{"formula": "CuInCl4", "sg": "I-4", "xc": "vdW-DF-cx", "lowest Γ-point phonon frequency excluding acoustic modes (imaginary reported as negative) [cm⁻¹]": 48.04}
{"formula": "tetragonal HfTiO4", "sg": "I4_1md", "case": "+2.4% uniaxial strain along [001]", "xc": "DD-PBE0+SOC", "calculated lowest direct bandgap [eV]": 4.181}